Computed values

With DFT-r2SCAN, we obtain for brittle cleavage parallel to the (100) crystallographic plane of SiC (silicon carbide) (space group F$\bar{4}$3m, #216) (cleaved between atomic layers 1.09 Å apart, one surface Si-terminated and the other C-terminated) (remark: may depend on the slab's thickness) a maximum local magnetic moment at large rigid separation of 0.57 μ_B.
Calculations on a free-standing [111] nanowire (d = 1 nm) of ScAl (space group Pm$\bar{3}$m, #221) (24-atom Al$_{12}$Sc$_{12}$ repeat unit) with RPBE on rescaled r²SCAN geometries (remark: partly reconstructed from the ideal cut) yield a largest local magnetic moment on any atom of 0.36 μ_B, an algebraically smallest magnetic moment on any atom (largest moment defined as positive) of -0.02 μ_B and a net magnetic moment per 24-atom cell (sum of atomic moments) of 1.97 μ_B.